First-principles data

ScTiPd2 (space group P4/mmm), neutral Sc vacancy, 32-atom supercell
functional: PBEsol
density of electronic states g(E) within roughly 0.4 eV on either side of the Fermi level: 1.066 states/eV per atom